Computed values

Calculations on Zn segregated to the coincidence interface between Ru(0001) and N-terminated TaN(0001) in the WC structure (solute coverage 1 atom per 1.01 nm², 16:13 coincidence cell, 13.9° rotation, TaN strained 2.2% and 2.2%) with DFT (r2SCAN) (remark: not checked against measurements; an idealized interface, with no sites tried inside the TaN; the fracture surfaces are metastable) yield a solute free-surface segregation energy, Ru fracture surface vs bulk Ru substitutional site (negative if favourable) of -1.26 eV. Calculations on an ordered monolayer of the carboxylic acid C12H22O2 (R-COOH → RCOO* + H*, R = undec-10-enyl, H* on a surface anion) on pristine GaN(101̄0) with optB88-vdW on rev-vdW-DF2 geometries (remark: not checked against measurements; a small difference, which magnifies errors) yield a reaction energy per additional molecule as coverage goes from 2.43 to 3.04 nm⁻² (negative if favourable) of -5.0 eV and a reaction energy per additional molecule as coverage goes from 3.04 to 4.06 nm⁻² (negative if favourable) of -3.4 eV. With r2SCAN+rVV10, we obtain for the reaction CuCl(CO)* + H* (on O) → Cu vacancy holding 1 H + CuCl(CO)(g) at a top Cu atom (originally bonded to 1 O) on clean Cu₂O(111) surface (in-plane supercell area: 1.24 nm2) (remark: not checked against measurements; a state may be metastable; its electronic state is in doubt) a desorption energy (E_des) of the etch product of 2.29 eV. Calculations on an O atom (in C2F3O2; bonded to C, and to Sn of the surface) of the adsorbed product of the step OH* + CF3COOH → O2CCF3* + H2O on hydroxylated rutile SnO2(110), with 4.7 terminal OH and 4.7 bridging OH per nm² (coverage 0.78 per nm²) with PBEsol ΔSCF on r2SCAN+rVV10 geometries (remark: its lab check passed, but had no case like this; the product may have lower forms) yield an O 1s binding energy (referenced to the vacuum level of the adsorbate-free surface, calibrated to one measured line) of 537.46 eV and an O 1s core-level shift with respect to the substrate line of 1.52 eV. Calculations on a Ga atom (bonded to 4 O; 3.88 Å from the defect) at interstitial H (charge -1; as H on metal; nearest metals Ga at 1.6 Å, Ga at 2.9 Å, In at 3.4 Å, In at 3.4 Å and Ga at 3.5 Å) in amorphous In-Ga oxide (In:Ga = 1:5) with DFT (r2SCAN) (remark: not checked against measurements; a learned potential made the glass; usually not the lowest form at this charge; without the cell's charged background, about 0.2 eV higher per unit of positive charge; with the core hole its sign may differ) yield a Ga 1s BE shift (initial state only) vs. mean Ga BE of the defect-free film of 0.23 eV and an initial-state Ga 1s core-level shift (CLS) from the same atom's binding energy in the pristine structure of 0.05 eV. Calculations on an isolated W adatom on Mo(110) with a 0.5 ML (2×1) overlayer of O occupying threefold hollow sites (surface reaction allowed) with DFT-PBEsol (remark: the same calculation in r2SCAN+rVV10 missed its lab check; it reacts with the surface, and a lower structure may well be missing) yield a single-atom adsorption strength relative to the gas-phase atom (higher = more strongly bound) of 6.67 eV. With DFT (r2SCAN), we obtain for C on Al's site in Al8SbAs7 in F-43m (an ordered alloy, on the 16e site with 3 As + 1 Sb neighbours at a mean 2.49 Å) a shortest C–As separation, defect charge +1 of 2.10 Å, a carbon displacement from the lattice site in the +1 charge state of 0.04 Å, a shortest C–As separation, defect charge 0 of 2.13 Å, a carbon displacement from the lattice site in the 0 charge state of 0.04 Å, a shortest C–As separation, defect charge -1 of 2.19 Å and a carbon displacement from the lattice site in the -1 charge state of 0.02 Å. With DFT (r2SCAN), we obtain for Mn on C's site in HfC in Fm-3m (remark: not checked against measurements) a dissolution energy of Mn with bulk Mn and diamond as reference states of 6.58 eV. Calculations on vanadium in an interstitial position in titanium nitride in Fm3̄m, no. 225 with RPBE on r2SCAN geometries (remark: not checked against measurements) yield a solution energy of V relative to bulk V of 7.60 eV. With rev-vdW-DF2, we obtain for the reaction SiH3CH3* → SiH2CH3* + H* on Si-terminated TaSi2(10-12) precovered with 9.2 Cl per nm² (1.53 nm² cell) (remark: this method missed its lab check on clean surfaces' barriers; the surface itself rearranges; the layer has a lower arrangement that the search missed; the layer rearranges into a higher form than its reference, and a lower one may exist; may include a further rebuilding of the surface; the layer is metastable) a forward activation barrier from the adsorbed reactant of 1.01 eV. With DFT (r2SCAN), we obtain for the point defect Pᵢ in hafnium nitride in Fm3̄m, no. 225 (most stable, P replaces an N atom and kicks it out, 1 N around P, host N displaced off lattice sites, μ_P from PH₃ decomposing to give off H₂) (remark: not checked against measurements; the small cell strains the interstitial, raising its energy) an energy of solution ΔE_sol (ZPE not included) of 6.22 eV and a ZPE-corrected solution energy of 6.07 eV. Calculations on a wurtzite Al₀.₆₇Sc₀.₃₃N(0001) capacitor with short-circuited Ir(111) electrodes (8 cation planes thick, ordered alloy with zigzag chains of the rarer cation, fcc Ir strained to fit the film, abrupt single-domain model, polarized from bottom to top, with one N vacancy in the outermost layer at the bottom interface, one per 55 Å², neutral cell) with RPBE on r2SCAN+rVV10 geometries (remark: not checked against measurements) yield an uncorrected energy cost of creating a vacancy, taking N₂ at 0 K as the reference state of 1.08 eV. With RPBE//rev-vdW-DF2, we obtain for SiH₂I₂* → SiH₂I* + I* on F-precovered, Si-terminated NbSi₂(101̄2) (16.3 F/nm²) (periodic surface cell of 1.53 square nanometres) (remark: the surface itself rearranges; the layer rearranges into a higher form than its reference, and a lower one may exist; an adsorbed state may be short-lived; the layer has a lower arrangement that the search missed; may include a further rebuilding of the surface; only an estimate, as no saddle converged) a reverse reaction barrier with respect to separately adsorbed products of 0.83 eV. With DFT (r2SCAN), we obtain for Cl interstitial near the amorphous Al₂O₃/amorphous InGaZnO₄ interface (interface 1, 0.9 Å inside the a-InGaZnO₄, the +1 charge state binding to 1 Ga and 1 Zn, the -1 state to 1 Ga and 1 Zn) (remark: one site in one model; includes a wider rearrangement of the stack; involves a charge at which the stack's own anions bond to each other; the defect moves or rebonds away from this site; not converged with the cell's size; the same calculation in HSE06 missed its lab check) a disproportionation energy U_eff for 2 D^q → D^(q+1) + D^(q−1), q = 0 of -0.74 eV. With r2SCAN on r2SCAN+rVV10 geometries, we obtain for a P atom (in Cl2P; bonded to 2 Cl, and to O of the surface) of reacted PCl3 (split into Cl2P (on Hf and O) and Cl (on Hf)) on bare monoclinic-phase HfO₂ (1̄11) substrate (at a coverage of 0.76/nm²) (remark: other products may be lower) a ground-state Bader charge of P of 1.77 e, a q_Bader(P) with the core hole (hole charge included) of 1.51 e and a core-hole-induced increase in the adsorbate's Bader electron count (overestimates CT) of 0.51. Calculations on the pre-reaction complex of the gas-phase protolysis MoBr₄ + CH₃OH → Mo(CH₃O)Br₃ + HBr (on the triplet surface) with ωB97X-D3(BJ) yield a length of the Mo–Br bond that is cleaved in the reaction of 2.40 Å, a Mayer bond order of the reaction's scissile Mo–Br bond of 1.06, a length of the H–O bond that is cleaved in the reaction of 0.97 Å, a Mayer bond order of the reaction's scissile H–O bond of 0.94, a r_Mo–O (bond formed during the reaction) of 2.26 Å and a Mayer bond order (MBO) of the Mo–O bond created during the reaction of 0.28.